Computed values

Y3NbO7 (space group Cmcm)
functional: SevenNet-l3i5 (machine-learned potential)
Hill-averaged shear modulus GH: 74.99 GPa
Hill-averaged Young's modulus: 190.5 GPa
Voigt-Reuss-Hill Poisson ratio ν_VRH: 0.270
polycrystalline longitudinal sound velocity: 6.716 km s⁻¹
transverse sound velocity vt of the polycrystalline aggregate: 3.770 km s⁻¹
Debye temperature derived from elastic moduli: 524.6 K
experimental value: Y3NbO7 (Fm-3m): Young's modulus 236 GPa